With HSE06 hybrid DFT, we obtain for orthorhombic CuAgZnBr4 [P222, no. 16] a volume of 29.2 Å³/atom.

With DFT (PBEsol), we obtain for Ba5Au2O8 [I4/mmm] a volume of 17.2 Å³/atom.